Computed values

formula	space group	system	functional	remark	result
Ga4PAs3	P3m1	neutral P-on-Ga antisite (site 6 of 8), 48-atom cell	BEEF-vdW	doubtful	M_tot per cell 0.124 μB; largest local magnetic moment (spin contribution) 0.022 μB
antiferrodistortive STO	-	Lu_Sr defect, 1 in 8	N12	doubtful	M_tot per cell 0.290 μB; largest local magnetic moment (spin contribution) 0.034 μB
triclinic silver(I) dichromate	P-1	Pb_Ag defect (5-fold site), 1 in 8	SOGGA11	-	M_tot per cell 1 μB; largest local magnetic moment (spin contribution) 0.638 μB
Cd4Zn2S3Te3	P3m1	In substituting for Cd (site 2 of 4), 1 in 12	MS0	doubtful: the moment doesn't fit the electron count, so bands are partly filled on this k-mesh	M_tot per cell 0.778 μB; largest local magnetic moment (spin contribution) 0.217 μB
Mg2ZnSSe2	Cmc21	Sb substituting for Se, 1 in 16	r²SCAN	-	M_tot per cell 1 μB; largest local magnetic moment (spin contribution) 0.292 μB
Ba3FeO4	R-3c	Ga substituting for Fe, 1 in 4	r²SCAN	doubtful	M_tot per cell 11 μB
cubic CrAl₇	Fm-3m	neutral V_Al defect (next to 10 Al and 2 Cr), 32-atom cell	GGA-PBEsol	doubtful	M_tot per cell 11.89 μB
rhombohedral Ti₄CrN₅	R-3m	neutral V_Ti defect (site 1 of 2), 40-atom cell	HSE	-	M_tot per cell 8.166 μB; largest local magnetic moment (spin contribution) 2.408 μB